First-principles data

DFT (r2SCAN) predicts that InGa<sub>2</sub>AlPN<sub>3</sub> (space group Pmm2) has a P–neighbour distance averaged over the 4 closest atoms of 2.293 Å.

hybrid DFT (HSE06) predicts that ordered In<sub>0.5</sub>Ga<sub>0.5</sub>As<sub>0.5</sub>P<sub>0.5</sub> (space group Cc) has a P–neighbour distance averaged over the 4 closest atoms of 2.469 Å and an As–neighbour distance averaged over the 4 closest atoms of 2.546 Å.

DFT (r2SCAN) gives ordered In<sub>0.5</sub>Ga<sub>0.5</sub>P (space group Cm) a P–neighbour distance averaged over the 4 closest atoms of 2.462 Å.

DFT (r2SCAN) predicts that Zn3Sn3SbP5 (space group Cm) has a P–neighbour distance averaged over the 4 closest atoms of 2.488 Å and a Sb–neighbour distance averaged over the 4 closest atoms of 2.627 Å.